Computed values

According to r2SCAN+rVV10, wurtzite-type Ga₀.₇₅Sc₀.₂₅N with lanthanum substituted on 12.5% of the cation sites (unstressed single-domain crystal, disorder represented by a single Ga₃₀Sc₁₂La₆N₄₈ quasirandom cell) (remark: this method missed its lab check) has a piezoelectric tensor component d33 of 16.4 pm/V, a piezoelectric tensor component d31 of -6.8 pm/V, a piezoelectric tensor component d15 of -6.1 pm/V and a piezoelectric strain coefficient d33,f of a laterally clamped film, along c of 9.20 pm/V.
At the LAK on r2SCAN geometries level, an O atom (bonded to 1 In, 2 Ga and 1 Zn at 1.94 to 2.23 Å) in amorphous InGaZnO4 of low density (5.53 g/cm³) (defect-free, quenched sample 2) (remark: such values missed their lab check; a learned potential made the glass) shows a NQCC C_Q for ¹⁷O of -2.96 MHz.